First-principles data

| Compound | Symmetry | Functional | Crystal density [g/cm3] | E_compound − E_competing phases [meV atom⁻¹] | Cohesive energy of the solid [eV per atom] |
|---|---|---|---|---|---|
| monoclinic Rb₂HgZn₂GeTe₆ | C2/c, No. 15 | r2SCAN | 5.12 | 10 | 2.48 |
| rhombohedral K₃Cu₃P₂ | R3̄m, No. 166 | r2SCAN+rVV10 | 3.40 | -40 | 3.18 |